Calculated properties

We ran r²SCAN+rVV10 on RhInCs2Te2Se2 (P2/m, No. 10) and found that its net spin moment is 0.00 Bohr magnetons per atom.